{"compound": "TaW2B", "space_group": "Cmcm", "system": "(170) surface", "method": "r²SCAN", "work function Φ [eV]": 4.8}
{"compound": "Ti2ReSi6", "space_group": "C222, #21", "method": "r²SCAN", "magnetic moment [μB/atom]": 0.0}
{"compound": "Pt5Te6", "space_group": "P-31c, #163", "method": "r²SCAN+D4", "E_form [eV per atom]": -0.2}
{"compound": "Hg2TaNbH2S4", "space_group": "P-6m2, #187", "method": "HSE", "computed band gap [eV]": 0.5}
{"compound": "KNaLiP7", "space_group": "Pbca", "method": "r²SCAN", "E_form [eV per atom]": -0.4}
{"compound": "HfTi2O6", "space_group": "P2_1/c, #14", "system": "nonmagnetic calculation", "method": "HSE", "E_form [eV per atom]": -3.3}
{"compound": "Re4Al7Ge", "space_group": "P4mm", "method": "r²SCAN", "V/N [Å³ per atom]": 14}
{"compound": "GaAl3N4", "space_group": "Pm, #6", "method": "r²SCAN", "largest eigenvalue of κ_lat (r2SCAN, phonon BTE, T = 300 K) [W m-1 K-1]": 174.74}
{"compound": "SrCoN", "space_group": "P4/mmm, #123", "system": "temperature: 300", "method": "Boltzmann equation in r²SCAN", "remark": "without scattering by electrons or spins", "orientation-averaged phonon thermal conductivity at 300 K from r²SCAN Boltzmann transport calculations [W m-1 K-1]": 41.44, "κ_lat along the lowest-conductivity axis (T = 300 K, r²SCAN) [W m-1 K-1]": 16.69, "κ_L,max/κ_L,min (r2SCAN, 300 K)": 5.4}
{"compound": "PtGeTe", "space_group": "P213", "system": "carriers: holes", "method": "a thermal average over PBEsol's bands (fitted to HSE06's, with spin-orbit coupling)", "conductivity effective mass of holes from the HSE06 band structure [m_e]": 0.226}
{"compound": "Ti5N2", "space_group": "C2/c", "method": "r²SCAN", "V/N [Å³ per atom]": 13}
{"compound": "Ag2Ru3Te6S", "space_group": "Pmn21", "system": "gap: HSE06, wavelength: 365, period: 100, width: 30, height: 150", "method": "r²SCAN+rVV10, with independent particles", "refractive index n of the film at 365 nm": 3.40, "imaginary part of the film's refractive index at 365 nm": 2.64}